Ta at the Σ7 (321)[-111] symmetric tilt grain boundary in bcc Mo, substituting for Mo 3.6 Å from the boundary plane, one solute atom per 0.93 nm² by r²SCAN (remark: this method missed its lab check) -> segregation energy from a substitutional site in bulk Mo (negative if bound) 0.06 eV
Si segregant at the Ti-terminated Mo(110)/TiN(111) coincidence interface, substituting on the most open Mo site, one solute atom per 0.98 nm², matched at 14:13 surface cells, rotated by 0.8°, TiN strained by 0.2% and -2.7% by r²SCAN (remark: not checked against measurements; an idealized interface, with no sites tried inside the TiN) -> segregation energy from a substitutional site in bulk Mo (negative if bound) -0.30 eV
Nb segregant at the coincidence interface between Mo(110) and β-Si$_3$N$_4$(0001), substituting on the most open Mo site, one solute atom per 1.05 nm², matched at 15:2 surface cells, rotated by 19.5°, Si3N4 strained by 3.6% and 1.5% by r²SCAN (remark: not checked against measurements; an idealized interface, with no sites tried inside the Si3N4) -> segregation energy from a substitutional site in bulk Mo (negative if bound) -0.46 eV